- molecular O2 interstitial defect in amorphous InGaO (In/Ga = 3/1): DFT-r2SCAN (remark: a learned potential made the glass; not checked against measurements, and a related check on crystals missed) standard deviation over sites beside voids of the effective correlation energy U 0.22 eV